Formula; Symmetry; System; Method; Remark; Result
reactant complex of the gas-phase ligand exchange Ni(tmeda)Cl2 + SiH2Cl2 → NiH(tmeda)Cl + SiHCl3; -; "triplet; tmeda: tetramethylethylenediamine"; PBE0-D3(BJ)//ωB97X-D3(BJ); not checked against measurements; relative enthalpy ΔH at 298 K (isolated reactants taken as zero) -23.2 kJ mol⁻¹
a-In-Ga-O (cation ratio In:Ga = 3:1); -; "Ga atom (bonded to 5 O; 3.90 Å from the defect) at an O vacancy (charge +2; the missing O was bonded to 3 In; nearest metals In at 2.3 Å, In at 2.4 Å, In at 2.5 Å, In at 2.8 Å and Ga at 3.7 Å)"; r2SCAN meta-GGA; "not checked against measurements; a learned potential made the glass; without the cell's charged background, about 0.2 eV higher per unit of positive charge; with the core hole its sign may differ"; "Ga 1s binding energy shift in the initial-state approximation, relative to the Ga mean in the pristine film 0.19 eV; initial-state Ga 1s core-level binding energy shift relative to the same atom in the defect-free structure 0.25 eV"
Sc2BC2; I4/mmm; -; r²SCAN + Boltzmann transport with electron-phonon scattering; this method missed its lab check; "phonon-limited electrical resistivity along a at 295 K 29.6 uOhm cm; electron-phonon resistivity at 295 K along [001] 12.1 uOhm cm; phonon-limited resistivity 3/Tr(σ) at 295 K 20.0 uOhm cm; electron mean free path λ at 295 K, from the ρλ product and the phonon-limited resistivity 7.54 nm"
SiH4 adsorbed at the bare (100) facet of MgO; -; undissociated, 0.71 molecules/nm²; RPBE-D3//r²SCAN+rVV10; not checked against measurements; adsorption energy, negative when adsorption is favourable -0.45 eV
TaAs; I41md; substrate-free layer, 0.67 nm thick, parallel to the (112) plane, 6 atomic layers thick, inequivalent surfaces, Ta termination on top, current in the [1-10] direction at 300 K; RPBE on rescaled r²SCAN geometries; "not checked against measurements; functionals differ widely on its moments"; "conductance per unit width in the ballistic limit 2.16 G₀/nm; ballistic conductance per unit cross-sectional area 0.245 ×10¹⁵ S/m²; conductance per unit cross section relative to bulk in the ballistic limit 5.63; conductivity relative to bulk at the same constant relaxation time 2.11; relative contribution of the majority spin channel to the total ballistic conductance 44 %"
MoN(PF3)3 adsorbed on Mo/N-terminated β-Mo2N(001); -; -; optB88-vdW//rev-vdW-DF2; "the same calculation in rev-vdW-DF2 missed its lab check; the program warned about an electronic state"; E_f [Mo(s)/HF(g)/PH3(g)/NH3(g)/H2(g) references] -7.92 eV
AlNi; Pm-3m; substrate-free layer, 1.86 nm thick, parallel to the (100) plane, 13 atomic layers thick, Al-terminated top and bottom, current in the [010] direction at 300 K; PBEsol on rescaled r²SCAN geometries; not checked against measurements; "ballistic conductance per unit width for a Fermi level shift of -0.2 eV 23.9 G₀/nm; ballistic conductance per unit width for a Fermi level shift of -0.1 eV 23.0 G₀/nm; ballistic conductance per unit width for a Fermi level shift of +0.1 eV 24.3 G₀/nm; ballistic conductance per unit width for a Fermi level shift of +0.2 eV 24.2 G₀/nm"
F-doped Σ3 (111)[1-10] symmetric tilt grain boundary of fcc Rh; -; solute concentration at the boundary of 1 atom/0.75 nm²; DFT (PBEsol); only its sign in r2SCAN was checked against measurements; change in ideal work of separation per segregant atom, Rice-Wang thermodynamic model, segregant remaining at its as-fractured site (negative if embrittling) -2.68 eV
am-InGaZnO4; -; O atom (bonded to 1 Ga and 2 Zn at 1.83 to 2.05 Å), undefected host, quenched structure no. 6; LAK on r²SCAN geometries; "such values missed their lab check; a learned potential made the glass"; C_Q (e²qQ/h) of ¹⁷O 3.56 MHz
NiSi; Pnma; substrate-free layer, 0.84 nm thick, parallel to the (001) plane, 12-atomic-layer slab, both surfaces Si-terminated, unrelaxed spacing of 0.59 Å to the subsurface Ni layer, ordered Cl adlayer (5.9 atoms/nm²) on the top surface, T = 300 K, transport along [100]; RPBE on rescaled r²SCAN geometries; "not checked against measurements; for the clean film: a slightly lower magnetic state may exist"; ballistic conductance relative to the clean film along the same crystal direction 0.780
gaseous La(OH); -; name: hydroxolanthanum; ωB97M-V//ωB97X-D3(BJ); not checked against measurements; "adiabatic ionization potential 5.34 eV; vertical electron affinity 0.31 eV; EA (adiabatic) 0.34 eV; anion VDE 0.44 eV"
e + SiHFClI → I + SiHFCl+ + 2e (dissociative ionization, gas phase); -; -; CCSD(T)//ωB97X-D3(BJ); not checked against measurements; thermochemical threshold at 0 K 11.23 eV
a-InGaZnO (In:Ga:Zn = 1:4:1); -; "H atom (neighbours Ga at 1.55 Å (which has 3 O); nearest O at 2.64 and 2.72 Å) at interstitial H (charge -1; as H on metal; nearest metals Ga at 1.6 Å, Ga at 2.9 Å, Ga at 3.1 Å, In at 3.2 Å and In at 3.2 Å)"; LAK on r²SCAN geometries; "such values missed their lab check, which had only other elements; a learned potential made the glass; usually not the lowest form at this charge; includes a lasting rearrangement of the glass"; "²H NMR quadrupolar coupling parameter C_Q 0.080 MHz; asymmetry parameter η of the electric field gradient tensor 0.02"
cubic GaP; -; phosphorus-site vacancy, charge +2, spin 1/2, about C3v symmetry, nucleus: Ga with 4 P at 2.35 to 2.39 Å, 3.66 Å from the atom with the most spin, mean of 3 alike; HSE06 hybrid DFT; this charge is never the stable one; "Voronoi spin population of the atom 0.005 electrons; PAW-sphere s spin population of the atom 0.001 electrons; PAW-sphere p spin population of the atom 0.003 electrons; integrated d spin density inside the atomic PAW sphere 0.002 electrons"
V_O with 2 added H near the a-SiO2/a-InGaZnO4 interface; -; 1.6 Å into the a-SiO2 from interface 1; r2SCAN meta-GGA; "one site in one model; the passivant doesn't stay bonded at the defect; includes a wider rearrangement of the stack; its depth differs with its charge; the same calculation in HSE06 missed its lab check"; (+4/+2) charge transition level above the a-InGaZnO4 VBM 1.38 eV
Ca-Ta co-doped wurtzite GaN with 33.3% Ca and 16.7% Ta on the cation sites; -; cell relaxed to zero stress, single Ga24Ca16Ta8N48 SQS, all units switched together via the layered hexagonal phase; r²SCAN+rVV10; "this method missed its lab check; real films switch at far lower fields"; "intrinsic coercive field for forward switching, from the steepest slope of the energy path 12.9 MV/cm; intrinsic coercive field from the maximum slope of the switching path, backward 16.7 MV/cm"
gaseous Rh(OH); -; name: hydroxorhodium; ωB97M-V without VV10//ωB97X-D3(BJ); not checked against measurements; mean static electronic polarizability volume α′ 5.57 Å^3
amorphous SiO2 with 4.1 OH/nm²; -; "HfCl4 adsorbed on a full inhibitor layer of pivalic acid (bound by tBuCOOH + OH* → C5H9O2* + H2O; 2.8 per nm²), less one molecule per cell,, 10 Pa gas pressure, 1.45 nm² cell"; transition-state theory on rev-vdW-DF2//r²SCAN+rVV10; "not checked against measurements; one patch of a glass that a learned potential made; the slab has a lower form; with estimated vibrations"; log10(equilibrium coverage) of the molecularly adsorbed species at 250 °C, as a fraction of sites and with reactions neglected -4.1
1T-ZrS2 monolayer, free-standing, with adjacent upper-face and lower-face S vacancies at minimum separation and one In atom; -; initial adsorption site, periodic layer of 46 atoms per supercell; HSE06+rVV10 on r²SCAN+rVV10 geometries; the spin state depends on the k-mesh; "HOMO level, with the atom-side vacuum level as zero -5.06 eV; bottom empty electronic level, measured from the vacuum level on the side where the atom sits -4.75 eV"
single Al-for-Ru substitution in the uppermost atomic plane of Ru(0001); -; -; RPBE on rescaled rev-vdW-DF2 geometries; the same calculation in rev-vdW-DF2 missed its lab check on pure metals; "substitution energy E_sub (Al on the Ru site, elemental solid reference states) -1.61 eV; E_segr from a like site at 4.2 Å depth to this site (negative if exothermic) -0.97 eV"
polar orthorhombic ZrO2 (space group 29) with cation-site Ca at 6.25% and compensating O vacancies on 3.12% of the O sublattice; -; unstressed, one Zr30Ca2O62 SQS, uniform polarization inversion, SA-type oxygen displacement across the cation planes, Pbcm structure on the path; r²SCAN+rVV10; "not checked against measurements; the polar phase is strongly distorted"; "ferroelectric switching barrier 153.1 meV per formula unit; energy of the switched state referenced to the as-built state, dopants staying on the same sites 9.4 meV per formula unit; half the switched polarization along c 77.1 μC/cm²"
a-InGaZnO (In:Ga:Zn = 4:2:3); -; O atom (bonded to 1 In, 2 Ga and 1 Zn at 1.86 to 2.25 Å), undefected host, quenched structure no. 6; HSE06 on r²SCAN geometries; "such values missed their lab check; a learned potential made the glass"; C_Q (e²qQ/h) of ¹⁷O -2.40 MHz
uncovered (110) face of tungsten; -; "C atom (in C6H15O3Si; bonded to 3 H and C; one of 3 alike) of reacted Si(OEt)4 (split into C6H15O3Si (on W) and C2H5O (on W)), surface coverage 0.88 nm⁻²"; PBEsol ΔSCF on r²SCAN+rVV10 geometries; "its lab check passed, but had no case like this; other products may be lower"; Fermi-referenced C 1s XPS binding energy calibrated to a single measured peak 284.87 eV
Pt2Si; I4/mmm; stoichiometric crystal; PBEsol + transition-state theory with r²SCAN vibrations; "the same calculation in r2SCAN missed its lab check on diffusion in compounds; a lower path may exist"; "E_a of Si net-transport diffusivity (not tracer) at 300 °C, ∥ c 3.85 eV; lg D of Si parallel to c at 100 °C, mass-transport diffusivity rather than tracer diffusivity, D in cm² s⁻¹ -52.5; lg D of Si parallel to c at 300 °C, mass-transport diffusivity rather than tracer diffusivity, D in cm² s⁻¹ -34.4; lg D of Si parallel to c at 400 °C, mass-transport diffusivity rather than tracer diffusivity, D in cm² s⁻¹ -29.4"
slab model of the tetragonal Hf0.5Zr0.5O2 (101) surface (P42/nmc, free-standing, 5 cation layers); -; 3.6 x 3.6 x 5.2 Å reference cell for hkl, interleaved Hf and Zr planes, top and bottom surfaces each with 4 H2O adsorbed per 45 Å² cell; r²SCAN+rVV10; "not checked against measurements; it may have no barrier to the lower form; sensitive to the arrangement of H; only metastable"; "magnitude of the vacuum-level offset between the two faces 0.03 eV; change in ionization potential relative to the bare film (from the bulk VBM, averaged over both surfaces) -1.86 eV"
the aqueous cleavage of the Si-O bond of Si(OSiH3)2F-OSiH3 (a cluster model of SiO2) by HF with H3O⁺; -; 3 further explicit waters, etchant at 1 mol/L, its parts already together, associative path; LC-ωPBE-D3(BJ)/SMD//B3LYP-D4; this method missed its lab check; "overall free-energy barrier ΔG‡ (25 °C, largest climb from the reactants or any earlier minimum) 68.9 kJ mol⁻¹; log10 of the Eyring rate constant per bond (s⁻¹) at 25 °C and 1 M preassociated etchant 0.7"
the gas-phase reaction AlH2(vinyl) → AlH2 + vinyl; -; -; ωB97M-V//PBE0-D3(BJ); not checked against measurements; "reaction enthalpy for bond cleavage at 298 K 390.1 kJ mol⁻¹; G(products) − G(reactants) at 298 K and 1 bar 343 kJ mol⁻¹; G(products) − G(reactants) at 500 K and 1 bar 310 kJ mol⁻¹; G(products) − G(reactants) at 700 K and 1 bar 278 kJ mol⁻¹"
Re single atom on defective free-standing 1H-MoSe2 monolayer with one missing Mo atom; -; -; r²SCAN+rVV10; "not checked against measurements; the atom falls into the opening, which then holds it; leaving the opening costs more"; barrier to cross the sheet from its landing position 0.00 eV
(Ca, Si) co-doped layered hexagonal Al0.67Sc0.33N with 4.17% Ca and 4.17% Si on the cation sites, layers held flat; -; fully relaxed, single Al28Sc16Si2Ca2N48 SQS; r²SCAN+rVV10; not checked against measurements; relative energy (wurtzite phase = 0) 85.2 meV per formula unit
amorphous HfO2 with 6.7 OH/nm²; -; "reaction [C5HF6O2]* + HfCp(NMe2)3 → NMe2* + [C5HF6O2]Hf(C5H5)(NMe2)2* (HfCp(NMe2)3 = (cyclopentadienyl)tris(dimethylamido)hafnium) at a full inhibitor layer of hexafluoroacetylacetone (enol) (bound by Hhfac + OH* → C5HO2F6* + H2O; 2.5 per nm²), 10 Pa gas pressure, 1.19 nm² cell"; transition-state theory on r²SCAN+rVV10; "not checked against measurements; from a constrained structure, not a true saddle; one patch of a glass that a learned potential made; the final products' energy is unknown; with estimated vibrations"; "log10(net TOF / s⁻¹) at 150 °C, without competing reactions -46.5; log10(net TOF / s⁻¹) at 250 °C, without competing reactions -39.0; log10(net TOF / s⁻¹) at 350 °C, without competing reactions -33.9"
Si–O bond-breaking reaction of water with Si(OSiH3)2(OH)-OSiH3 (a cluster mimicking SiO2) promoted by F⁻(aq); -; 3 extra explicit H2O, [etchant] = 1 M, associative pathway; r²SCAN-D4/SMD//B3LYP-D4; this method missed its lab check; "ΔG of the reactant complex vs. separated reactants (25 °C) 13.7 kJ mol⁻¹; ΔG_TS1 relative to the sum of the isolated reactants (Si–O bond making, T = 25 °C) 51.1 kJ mol⁻¹; free energy of intermediate 1 (adduct) at 25 °C with respect to the separated reactants 45.2 kJ mol⁻¹; TS2 free energy vs. free reactants (2 H transfers, 25 °C) 54.6 kJ mol⁻¹; second-intermediate free energy referenced to the free reactants (adduct, 25 °C) 50.8 kJ mol⁻¹; relative free energy ΔG of the adduct INT3 at 25 °C with the separated reactants as reference 56.6 kJ mol⁻¹"
La,Ti-codoped polar orthorhombic (Pca2_1) HfO2 with La on 12.5% and Ti on 6.25% of the cation sites and compensating vacancies on 3.12% of the O sites; -; fully relaxed, single Hf26La4Ti2O62 SQS; HSE06 hybrid DFT; the polar phase is strongly distorted; "mean strain-clamped static permittivity, electronic plus ionic 24.9; static dielectric constant along the long a axis at fixed strain 20.7; b-axis static k value at fixed strain 26.4; ε_33^S (static, polar axis c) 27.6"